DFT results

Task: estimate the r²SCAN result for hafnium nickel arsenide (HfNiAs) (space group Pnma).
Answer: interband ε2 (3 eV) 14 and interband ε2 (5 eV) 10

Q: What does r2SCAN+rVV10 shifted to the HSE06 gap give for rubidium silver osmium chloride (RbAgOsCl6) (space group P1)?
A: The refractive index at 589 nm (at 31° from a) is 1.94, the refractive index at 589 nm (at 46° from c) is 1.99 and the refractive index at 589 nm (at 40° from b) is 2.20.

Q: What does r²SCAN give for barium platinum silicide (BaPtSi4) (space group C2/m)?
A: The mean interband ε2 from 800 to 2500 nm is 26.

Task: estimate the r²SCAN result for lanthanum zinc germanide (La3Zn4Ge2) (space group C2/m).
Answer: states at the Fermi level 0.41 per eV per atom

Q: What does r²SCAN give for strontium calcium aluminum germanide (SrCa2Al2Ge2) (space group Immm) (remark: metallic, and in good metals electrons carry most of the heat)?
A: The electronic thermal conductivity by Wiedemann Franz at 300 K is 16 W/(m K), the bulk over shear modulus is 1.29, the longitudinal sound speed is 5.47 km/s, the transverse sound speed is 3.38 km/s, the mean sound speed is 3.72 km/s, the Debye temperature is 375 K and the minimum lattice thermal conductivity is 0.78 W/(m K).

Task: estimate the r²SCAN result for TiTaRh2 (space group P4/mmm).
Answer: states at Fermi level with spin-orbit coupling 0.40 per eV per atom and cohesive energy with spin-orbit coupling 6.34 eV/atom

Task: estimate the r2SCAN shifted to the HSE06 gap result for RbNa2AgF8 (space group P-1).
Answer: refractive index at long wavelengths 1.67, electronic permittivity 2.78, refractive index at 589 nm 1.75, birefringence at long wavelengths 0.126, birefringence at 589 nm 0.168 and onset of direct absorption at 1 per μm 2.38 eV

Q: What does r²SCAN give for the Sc-Pd-Zn-Ga compound ScPdZnGa (space group F-43m)?
A: The volume is 15.9 Å³ per atom.

Task: estimate the r²SCAN result for the Ru-Au-Al compound RuAuAl2 (space group P4/mmm).
Answer: nearest neighbours (Ru–Al) 2.59 Å and nearest neighbours (Au–Al) 2.72 Å

Q: What does r²SCAN give for the V-In compound V2In (space group I4/mmm)?
A: The unscreened plasma energy of free electrons is 2.75 eV, the least unscreened plasma energy over polarisations is 1.19 eV, the lowest plasmon is 13.88 eV, the sunlight absorbed by an opaque piece is 48 %, the daylight through a 10 nm film is 16 % and the width of hyperbolic range is 0.07 eV.

Task: estimate the r²SCAN result for the Sr-Ag-Sn compound SrAgSn (space group Pnma).
Answer: interband ε2 (3 eV) 9.0 and interband ε2 (5 eV) 5.2

Task: estimate the r²SCAN result for BaYF5 (space group P4/mmm).
Answer: electron mass (in the ab plane) 0.57 m_e and electron mass (along c) 1.2 m_e